1. MoAl2O6 (space group P4_2/mnm, #136), missing molybdenum atom: r2SCAN with HSE06 band edges (−/2−) CTL above the VBM 1.84 eV, (−/2−) CTL below the CBM 0.37 eV
2. alpha-SrSiO3 (space group C2/c), Li on Sr's site, site 8f at 0.09 0.24 0.5, in the growth that favours it most: r2SCAN with HSE06 band edges (remark: further charges may be stable) E_f(q = 0, EF = E_VBM) 2.21 eV, E_f(q = -1, EF = E_VBM) 4.12 eV
3. MgSc2O(0001) (space group R-3m, #166), terminated by Sc over O: r2SCAN work function 4.34 eV
4. Ag2Sr3(01-12) (space group R-3, #148), terminated by Sr over SrAg: r2SCAN work function 2.67 eV
5. argyrodite Ag8GeS6, aluminum replacing germanium, in the growth that favours it most: r2SCAN with HSE06 band edges formation energy with the Fermi level at midgap 0.16 eV
6. In3Rh2Ti3 (space group P-62m, #189), dilute-limit Nb incorporation: r2SCAN (remark: it replaces Ti) solution enthalpy at the solid solubility limit 0.44 eV, volume change ΔV 1.9 Å³ per solute atom, magnetic moment of the solute atom 0.2 μB
7. SrSeO3 (strontium selenite) (space group Pnma, #62), (011) slab, terminated by O over Sr, from the bulk band edges: r2SCAN ionization energy 6.25 eV
8. PtFe5(110) (space group Cmmm, #65), terminated by a half layer of Fe over Fe and Fe: r2SCAN work function 3.96 eV